Q: What does r²SCAN give for Cr₂SbTe₆ (No. 162) (remark: not the ground state)?
A: The heat of formation is -0.25 eV atom⁻¹.